Simulation summary

La2Hf2O7 (space group C2/m) by AM05 (remark: doubtful) -> hole mass (harmonic mean over directions) 1.727 m_e